Simulation summary

At the r2SCAN+rVV10 level, the removal of one surface atom as AlF(g) on Al(110) surface carrying 17.8 adsorbed fluorine atoms per nm², with no termination before adsorption (in-plane supercell area: 0.90 nm2) (remark: not checked against measurements; a rebuilt layer, which a real surface needn't reach; an upper bound) shows an energy required for removal at the least strongly held site found, any ligands being taken from the surface of 4.12 eV.
According to HSE06//r2SCAN+rVV10, the removal of one surface atom as GeF4(g) on (100)-(2×1) Si0.5Ge0.5 with a single Cl on each dimer atom, after trading 6.5 Cl per nm² for F (in-plane supercell area: 1.23 nm2) (remark: not checked against measurements; a rebuilt layer, which a real surface needn't reach; an upper bound; one random arrangement of the alloy) has an energy required for removal at the least strongly held site found, any ligands being taken from the surface of 5.82 eV.
At the HSE06//r2SCAN+rVV10 level, the removal of one surface atom as SiF4(g) on initially adsorbate-free β-Si3N4(0001) surface in a rearranged configuration, with N atoms replaced at an areal density of 5.3 nm⁻², each by 3 F (in-plane supercell area: 1.50 nm2) (remark: not checked against measurements; a rebuilt layer, which a real surface needn't reach; an upper bound) shows an energy required for removal at the least strongly held site found, any ligands being taken from the surface of 1.18 eV.
At the rev-vdW-DF2//r2SCAN+rVV10 level, the removal of one surface atom as YF3(g) on HF-treated bixbyite Y2O3(111) (bare before treatment, 9.3 HF/nm² adsorbed) (in-plane supercell area: 1.94 nm2) (remark: not checked against measurements; a rebuilt layer, which a real surface needn't reach; an upper bound) shows an energy required for removal at the least strongly held site found, any ligands being taken from the surface of 4.67 eV.
According to HSE06//r2SCAN+rVV10, the removal of one surface atom as SiF4(g) on rearranged form of amorphous SiO2 with free OH, after adsorbing 5.5 HF per nm² (1.45 nm² cell) (remark: not checked against measurements; a rebuilt layer, which a real surface needn't reach; an upper bound; one patch of a glass that a learned potential made) has an energy required for removal at the least strongly held site found, any ligands being taken from the surface of 0.40 eV.
According to RPBE//r2SCAN+rVV10, the removal of one surface atom as Ni(g) on initially bare NiAl(110), after adsorbing 1.1 N per nm² (0.92 nm² cell) (remark: not checked against measurements; an upper bound) has an energy required for removal at the least strongly held site found, any ligands being taken from the surface of 4.80 eV.
At the rev-vdW-DF2//r2SCAN+rVV10 level, the removal of one surface atom as IrCl(g) on Ir(111), with a quarter layer of O in fcc hollows (2×2), after adsorbing 7.9 Cl per nm² (in-plane supercell area: 1.02 nm2) (remark: not checked against measurements; an upper bound) shows an energy required for removal at the least strongly held site found, any ligands being taken from the surface of 5.85 eV.
At the RPBE//r2SCAN+rVV10 level, the removal of one surface atom as GaCl3(g) on initially bare amorphous InGaZnO4, after replacing 1.7 O per nm² by 2 Cl each (1.16 nm² cell) (remark: not checked against measurements; an upper bound; one patch of a glass that a learned potential made) shows an energy required for removal at the least strongly held site found, any ligands being taken from the surface of 3.79 eV.
According to RPBE//r2SCAN+rVV10, the removal of one surface atom as H2O(g) on surface obtained by adsorbing 1.7 HF per nm² on the bare (101) face of anatase TiO2 (in-plane supercell area: 1.16 nm2) (remark: not checked against measurements; an upper bound) has an energy required for removal at the least strongly held site found, any ligands being taken from the surface of 0.75 eV.
According to r2SCAN+rVV10, the removal of one surface atom as MoO3(g) on MoS2 nanosheet one layer thick, carrying 2.9 O adatoms per square nanometre (in-plane supercell area: 1.40 nm2) (remark: not checked against measurements; an upper bound; its electronic state is in doubt; this coverage is unstable against its neighbours, or a lower structure was missed) has an energy required for removal at the least strongly held site found, any ligands being taken from the surface of 5.25 eV.
At the RPBE//r2SCAN+rVV10 level, the removal of one surface atom as Ni(g) on Ni(110) surface carrying 1.5 adsorbed hydrogen atoms per nm², with no termination before adsorption (in-plane supercell area: 0.68 nm2) (remark: not checked against measurements; an upper bound; its electronic state is in doubt) shows an energy required for removal at the least strongly held site found, any ligands being taken from the surface of 4.43 eV.
According to HSE06//r2SCAN+rVV10, the removal of one surface atom as GeBr2(g) on Br-adsorbed Ge(100) (θ = 12.5 Br/nm², clean starting surface: p(2×2), buckled dimers) (in-plane supercell area: 1.28 nm2) (remark: not checked against measurements; a rebuilt layer, which a real surface needn't reach; an upper bound) has an energy required for removal at the least strongly held site found, any ligands being taken from the surface of 1.25 eV.
According to RPBE//r2SCAN+rVV10, the removal of one surface atom as Mo(g) on initially bare Mo(100), after adsorbing 2.5 F per nm² (0.79 nm² cell) (remark: not checked against measurements; a rebuilt layer, which a real surface needn't reach; an upper bound; r2SCAN+rVV10's magnetism here may be an artefact) has an energy required for removal at the least strongly held site found, any ligands being taken from the surface of 5.72 eV.
According to r2SCAN+rVV10, the removal of one surface atom as AgI(g) on initially bare Ag(111), after adsorbing 1.2 I per nm² (0.86 nm² cell) (remark: not checked against measurements; an upper bound) has an energy required for removal at the least strongly held site found, any ligands being taken from the surface of 4.00 eV.
At the r2SCAN+rVV10 level, the removal of one surface atom as Ru(g) on Ru(0001) surface carrying 1.3 adsorbed nitrogen atoms per nm², with no termination before adsorption (in-plane supercell area: 0.76 nm2) (remark: not checked against measurements; an upper bound) shows an energy required for removal at the least strongly held site found, any ligands being taken from the surface of 8.85 eV.
At the r2SCAN+rVV10 level, the removal of one surface atom as SiF(g) on initially bare Si(100), with buckled dimers (p(2×2)), after adsorbing 1.7 F per nm² (1.18 nm² cell) (remark: not checked against measurements; an upper bound) shows an energy required for removal at the least strongly held site found, any ligands being taken from the surface of 5.83 eV.
According to r2SCAN+rVV10, the removal of one surface atom as TiCl(g) on rearranged form of bare C54-TiSi2(001), after adsorbing 5.1 Cl per nm² (in-plane supercell area: 1.57 nm2) (remark: not checked against measurements; a rebuilt layer, which a real surface needn't reach; an upper bound) has an energy required for removal at the least strongly held site found, any ligands being taken from the surface of 5.87 eV.
At the RPBE//r2SCAN+rVV10 level, the removal of one surface atom as LaF3(g) on rearranged form of hydroxylated hexagonal La2O3(0001), with OH, after adsorbing 5.0 HF per nm² (1.20 nm² cell) (remark: not checked against measurements; a rebuilt layer, which a real surface needn't reach; an upper bound) shows an energy required for removal at the least strongly held site found, any ligands being taken from the surface of 2.32 eV.
At the RPBE//r2SCAN+rVV10 level, the removal of one surface atom as H2O(g) on initially bare monoclinic HfO2(-111), after adsorbing 5.3 HBr per nm² (1.31 nm² cell) (remark: not checked against measurements; a rebuilt layer, which a real surface needn't reach; an upper bound) shows an energy required for removal at the least strongly held site found, any ligands being taken from the surface of 0.59 eV.
At the rev-vdW-DF2//r2SCAN+rVV10 level, the removal of one surface atom as PH3(g) on InP (110) surface, bare before adsorption, with 16.3 × 10¹⁴ H atoms/cm² adsorbed (in-plane supercell area: 1.47 nm2) (remark: not checked against measurements; a rebuilt layer, which a real surface needn't reach; an upper bound) shows an energy required for removal at the least strongly held site found, any ligands being taken from the surface of 1.05 eV.
At the HSE06//r2SCAN+rVV10 level, the removal of one surface atom as ZnBr2(g) on initially bare wurtzite ZnO(10-10) after substituting 2 Br for each of 0.7 O per nm² (in-plane supercell area: 1.34 nm2) (remark: not checked against measurements; an upper bound) shows an energy required for removal at the least strongly held site found, any ligands being taken from the surface of 2.86 eV.
According to rev-vdW-DF2//r2SCAN+rVV10, the removal of one surface atom as SiCl4(g) on 4H-SiC(0001), with one H on each top Si atom, after adsorbing 6.1 HCl per nm² (in-plane supercell area: 0.98 nm2) (remark: not checked against measurements; a rebuilt layer, which a real surface needn't reach; an upper bound; on the hexagonally stacked one of this polytype's two terraces) has an energy required for removal at the least strongly held site found, any ligands being taken from the surface of 1.39 eV.
At the rev-vdW-DF2//r2SCAN+rVV10 level, the removal of one surface atom as CuI(g) on Cu(100) surface carrying 11.8 adsorbed iodine atoms per nm², with no termination before adsorption (in-plane supercell area: 1.01 nm2) (remark: not checked against measurements; a rebuilt layer, which a real surface needn't reach; an upper bound; r2SCAN+rVV10's magnetism here may be an artefact) shows an energy required for removal at the least strongly held site found, any ligands being taken from the surface of 2.19 eV.
At the rev-vdW-DF2//r2SCAN+rVV10 level, the removal of one surface atom as Ru(g) on RuAl (110) surface, bare before adsorption, with 16.0 × 10¹⁴ S atoms/cm² adsorbed (in-plane supercell area: 1.00 nm2) (remark: not checked against measurements; a rebuilt layer, which a real surface needn't reach; an upper bound; its electronic state is in doubt; r2SCAN+rVV10's magnetism here may be an artefact) shows an energy required for removal at the least strongly held site found, any ligands being taken from the surface of 7.84 eV.